Computed values

r2SCAN+rVV10 gives ZrO2:Mg,Ta (6.25 and 12.5 cat%, respectively) in the monoclinic P21/c phase (fully relaxed, single Zr26Ta4Mg2O64 SQS) an effective coordination number around Ta of 6.3, an average bond distance of Ta to its bonded neighbors of 2.032 Å, an effective coordination number around Zr of 6.7, an average bond distance of Zr to its bonded neighbors of 2.137 Å, an effective coordination number around Mg of 6.4 and an average bond distance of Mg to its bonded neighbors of 2.158 Å.